First-principles data

We ran HSE06 on a (001)-oriented rocksalt lead selenide surface (Fm-3m) (t_film = 9.2 Å) and found that its IP is 4.7 eV.
When a neutral Al vacancy (site 7 of 8) in orthorhombic Ti₃MoAl₈ intermetallic (Imm2) (24 atoms/cell) is calculated with PBE, the D(E) averaged from about 0.4 eV below to about 0.4 eV above EF is 0.556 states/eV per atom.